SD-Li2NO2P, (010) biaxial strain, ε∥ = +3%, ε⊥ = 0
functional: SevenNet-0 (machine-learned potential)
E(ε) − E(0): 10.61 meV atom⁻¹
half-trace of the in-plane stress tensor (compression negative): 5.395 GPa

Sc3Ga2N5 (C2/m)
functional: MACE-MPA-0 (machine-learned potential)
Voigt–Reuss–Hill shear modulus: 105.3 GPa
Young's modulus E in the Hill approximation: 268.1 GPa

zinc-blende HfN
functional: PBEsol
a: 4.867 Å
ρ_calc: 11.09 g/cm^3
mean NN distance: 2.108 Å
experimental value: HfN (Fm-3m): density = 13840 kg/m³

ordered Zr0.5Ti0.5O2 (#8), (001) in-plane biaxial strain of +1%
functional: PBEsol
conduction-band effective mass: 1.36 m_0

SnGeO2 (P4/nmm)
functional: LDA
remark: without LO-TO splitting
maximum zone-center phonon frequency (no LO-TO splitting): 550 cm-1

ordered Sn0.3Si0.7 (#160)
functional: LDA
bulk modulus: 76 GPa

S2Se6SnZr3 (#6)
functional: PBE+D3(BJ)
heat of formation: -1.13 eV/atom

Au3PdSn (#156), (0001) in-plane biaxial strain of -0.75%
functional: r²SCAN
a: 4.449 Å
c-axis lattice parameter: 5.706 Å
ρ_calc: 13.86 g/cm^3
mean NN distance: 2.734 Å
minimum distance from Sn to its nearest neighbors: 2.771 Å
d_max from Sn to its first coordination shell: 3.272 Å

MgCdZnO3 (P3m1)
functional: r²SCAN
cell volume per atom: 10.7 Å3/atom

Cu2InO4Sc (#164)
functional: rev-vdW-DF2+U
harmonic mean of the directional hole effective masses: 2.961 m_0

CaFe2Se4 (#141)
functional: MACE-MPA-0 (machine-learned potential)
remark: doubtful: it relaxed to a cell whose proportions differ from the given one's by over 8%
Voigt–Reuss–Hill shear modulus: 13.92 GPa
Young's modulus E in the Hill approximation: 38.45 GPa
Poisson's ratio (Hill): 0.381
polycrystalline longitudinal elastic wave velocity vl: 3.808 km s⁻¹
aggregate shear-wave velocity VS: 1.670 km s⁻¹
Debye characteristic temperature from elastic data: 199.7 K

Ti3Al5 (Pmmm)
functional: PBEsol
a: 3.882 Å
b: 3.998 Å
c-axis lattice parameter: 8.054 Å
ρ_calc: 3.700 g/cm^3
mean NN distance: 2.741 Å
minimum distance from Al to its nearest neighbors: 2.713 Å